Simulation summary

* the reaction H2* → 2 H* on Mo(321) precovered with 10.8 O per nm², 1.11 nm² cell: rev-vdW-DF2 (remark: this method missed its lab check on clean surfaces' barriers) reverse barrier referenced to the products adsorbed separately 1.24 eV, apparent activation energy relative to the gas-phase reactant -0.33 eV, transition-state destabilization relative to the clean surface, both energies referenced to the gas (positive = less stable) 0.08 eV
* BH* → B* + H* on F-precovered Rh(111) (13.9 F/nm²), slab cell with a surface area of 1.01 nm²: r²SCAN+rVV10//rev-vdW-DF2 (remark: the same calculation in rev-vdW-DF2 missed its lab check on clean surfaces' barriers; an adsorbed atom has sunk below the surface; only an estimate, as no saddle converged; the slab's lower magnetic state isn't used) reverse barrier referenced to the products adsorbed separately 0.27 eV